DFT results

Ba4PoTe3 (#221), biaxially strained by +0.8% in the (001) plane
functional: HSE
calculated smallest valence-to-conduction band gap at the same k-point: 2.263 eV

LiCdAs (P63mc)
functional: TASK
calculated smallest valence-to-conduction band gap at the same k-point: 0.814 eV